First-principles data

phenacite-type Ge₃N₄(0001) slab, slab thickness = 4.6 Å | DFT (PBE) | ionization potential 6.08 eV
MoS₂, neutral molybdenum monovacancy in a sheet, S-rich, in-plane ε_xx = ε_yy = +1.5%, 36 atoms per cell | DFT (PBE) (remark: doubtful: it includes the strain energy of another functional's geometry) | E_f 4.48 eV
cubic SnMg₂ | DFT (PBE) (remark: doubtful) | density of electronic states g(E) within roughly 0.2 eV on either side of the Fermi level 0.080 states/eV per atom
InGa3Al2P6 [P1] | GFN1-xTB (tight binding) | arithmetic mean of the Voigt and Reuss shear moduli 35.77 GPa | aggregate Young's modulus Y (VRH) 91.93 GPa | maximum phonon frequency at Γ (simulation cell) 395.3 cm-1
tetragonal SnCuAg(001) slab [#139], slab thickness = 6.6 Å | r2SCAN meta-GGA | work function Φ 4.52 eV
rhombohedral ordered Al₀.₅In₀.₅GaO₃ [#146] | SevenNet-0+D3(BJ) (machine-learned potential) | V/N 10.2 Å³/atom
orthorhombic CSi₇ [#25], aluminum substitutional on carbon, 1 out of 4 | AM05 (remark: doubtful: it includes the strain energy of another functional's geometry) | substitution energy -0.19 eV
CuO, (101) surface slab, t ≈ 10 Å, outermost O atoms replaced with S | DFT (PBE) | mean NN distance 1.965 Å | thickness d from the bottommost to the topmost atom 10.19 Å | first-neighbor distance from a substitutional site to the film's host atoms 2.144 Å
anti-K2NiF4-type Bi₂Ca₄O(100) slab, slab thickness = 11.8 Å | DFT (PBEsol) | work function Φ 3.24 eV
wurtzite LiF [#186], sulfur substitutional on fluorine, 1 out of 18 | r2SCAN meta-GGA | a 3.108 Å | c 4.928 Å | average nearest-neighbor distance at the 4-coordinate dopant site 2.330 Å | lattice volume change on a per-atom basis 5.318 %
cubic NiTaSi(110) slab [#216], slab thickness = 4.0 Å | DFT (PBEsol) | surface energy σ 2.33 J/m²
trigonal Ni₂CoSi₆(112̄0) slab [#164], slab thickness = 5.7 Å | DFT (PBE) (remark: doubtful) | density of electronic states g(E) within roughly 0.2 eV on either side of the Fermi level 0.485 states/eV per atom
trigonal Sn₃SSe₂ [#164], neutral sulfur monovacancy, pure-element reservoirs, 24-atom supercell | rev-vdW-DF2 (remark: doubtful: it includes the strain energy of another functional's geometry) | E_f 2.13 eV
trigonal InAl₅Ag₆O₁₂ [#162] | DFT (PBEsol) (remark: doubtful) | orientationally averaged effective hole mass (harmonic average) 2.909 mₑ
w-InN(101̄0) slab, slab thickness = 9.3 Å | HSE06 hybrid DFT | electron affinity χ 4.72 eV; vs measured: InN (P63mc): electron affinity 5.8 eV (approximate value)
trigonal PbSbAsO₆ [#149] | MACE-MPA-0 (machine-learned potential) | V/N 14.3 Å³/atom